First-principles data

We ran GGA-PBEsol on substitutional Pd on the Cu site (Pd_{Cu}) in stannite Cu2ZnGeTe4 (sublattice concentration 1/10) and found that its energy of substitution is 0.17 eV.
When substitutional Re on the Mo site (Re_{Mo}) in NbMoCr4 [F-43m, No. 216] (sublattice concentration 1/4) is calculated with TPSS (remark: doubtful: it includes the strain energy of another functional's geometry), the energy of substitution is -0.16 eV.
When substitutional Cu on the Al site (Cu_{Al}) (site 2 of 5) in CoAl7 [P2/m, No. 10] (sublattice concentration 1/28) is calculated with r²SCAN, the energy of substitution is -0.21 eV.
We ran LDA on substitutional F on the B site (F_{B}) in Co2B [I4/mcm, No. 140] (sublattice concentration 1/8) (remark: doubtful: it includes the strain energy of another functional's geometry) and found that its energy of substitution is 2.38 eV.
We ran r²SCAN on substitutional Rh on the Ir site (Rh_{Ir}) in Y4IrIn [F-43m, No. 216] (sublattice concentration 1/4) and found that its energy of substitution is 0.26 eV.
We ran vdW-DF-cx on substitutional Au on the Ti site (Au_{Ti}) (15-fold site) in Ti5Ge3 [P63/mcm, No. 193] (sublattice concentration 1/20) (remark: doubtful: it includes the strain energy of another functional's geometry) and found that its energy of substitution is 1.32 eV.
When substitutional Ta on the Nb site (Ta_{Nb}) (3-fold site) in hexagonal perovskite Ba5Nb4O15 (sublattice concentration 1/4) is calculated with GGA-PBEsol, the energy of substitution is -0.36 eV.
When Cl substituting for C in V2AlC MAX phase [P63/mmc] (1 in 8) is calculated with r²SCAN+D3(BJ), the energy of substitution is 3.54 eV.
When substitutional Sn on the Ge site (Sn_{Ge}) in BaAg2GeSe4 [I222, No. 23] (sublattice concentration 1/4) is calculated with r²SCAN+SOC (remark: doubtful: it includes the strain energy of another functional's geometry), the energy of substitution is -0.13 eV.
We ran PET-MAD-S 1.6 (machine-learned potential) on substitutional W on the Ti site (W_{Ti}) in D019 Ti3Al (sublattice concentration 1/18) and found that its energy of substitution is 0.59 eV.
We ran GGA-PBEsol on substitutional B on the Al site (B_{Al}) (site 2 of 3) in InAlN2 [Cm, No. 8] (sublattice concentration 1/8) and found that its energy of substitution is 1.61 eV.
When Ga substituting for Zn (6-fold site) in Nb6Zn7 [R-3m] (1 in 28) is calculated with HSE, the energy of substitution is -0.71 eV.